First-principles data

CdLiPSe4 (No. 82) by DFT (r2SCAN) → electron band mass 1.16 m₀
K2Zn2ScInCl12 (C2) by WC (remark: doubtful) → electron band mass 2.53 m₀
SnMg2Ge2O8 (No. 12) by DFT (r2SCAN) → electron band mass 0.33 m₀
RbSc5Te8 (C2/m) by DFT (LDA) (remark: doubtful: the gap is so narrow that the bands may be inverted) → electron band mass 0.51 m₀
La2FeCoO6 (R-3) by r²SCAN+rVV10 (remark: doubtful) → electron band mass 1.05 m₀
RhNaS2 (No. 164) by rSCAN → electron band mass 0.40 m₀
ZrSnO3 (No. 148), sheet, 3 layers by DFT (LDA) → electron band mass 1.28 m₀
Al3In2P5 (No. 5) by DFT-PBEsol (remark: doubtful) → electron band mass 0.34 m₀
In2CdGeSe4 (I-42m) by DFT (r2SCAN) (remark: doubtful: the gap is so narrow that the bands may be inverted) → electron band mass 0.45 m₀
Pb2SSe (No. 69) by BEEF-vdW (remark: doubtful) → electron band mass 0.15 m₀
SiAsS (No. 2), sheet, 1 layer by revTPSS → electron band mass 0.33 m₀
Ge3S2I2 (C2/m) by HISS+SOC → electron band mass 0.21 m₀